We ran r²SCAN+rVV10 on the removal of one surface atom as SiF4(g) on alpha-cristobalite SiO2(101) initially bearing 4.9 × 10¹⁴ F/cm², with one O replaced by 2 F at each of 1.2 × 10¹⁴ sites/cm² (surface area of 1.63 nm² per cell) (remark: not checked against measurements; an upper bound) and found that its removal energy (at the easiest site found, with any ligands taken from the surface) is 2.33 eV.

When an N atom (bonded to 1 N at 1.55 Å and 3 Si at 1.80 to 1.91 Å; 1.5 Å from the defect's centre; 6.3 Å into the amorphous Si3N4 from the interface) at an N dangling bond (backed by two Si) (charge +1; 5.3 Å into the amorphous Si3N4 from the interface) in a stack of atomistic model 2 of a layer of SiO2 on top of Si3N4 is calculated with hybrid DFT (HSE06) (remark: one small model of the interface), the intrinsic-atomic-orbital (IAO) charge of N (ground state) is -0.70 e.